DFT results

At the r²SCAN level, AgHg2InTe4 (#121) shows a lowest optical phonon at the zone centre (negative if imaginary) of 22.76 cm⁻¹, a mean lattice thermal conductivity at 300 K of 0.991 W/(m K), a lattice thermal conductivity across the c axis at 300 K of 1.040 W/(m K), a lattice thermal conductivity along the c axis at 300 K of 0.892 W/(m K) and a mean lattice thermal conductivity at 300 K with a single isotope of each element of 0.993 W/(m K).
According to HSE12s, Li4AgCl5 (#160) has a theoretical band gap of 4.4 eV.
At the HSE06+D3(BJ) level, W3MoS5Se3 (#156) (+1.6% uniaxial strain along [11-20]) shows a theoretical smallest direct gap of 1.630 eV, an energy relative to the unstrained cell of 3.381 meV/atom and a uniaxial stress, positive in tension of 3.792 GPa.
At the GGA-PBEsol level, ordered Hg0.5Zn0.5O (#160) (remark: without LO-TO splitting) shows a highest zone-center phonon frequency of 570 cm-1.